Simulation summary

Formula  Space group  Theory  Calculated band-gap energy [eV]
Si5Ge11  Pm  HSE06  0.79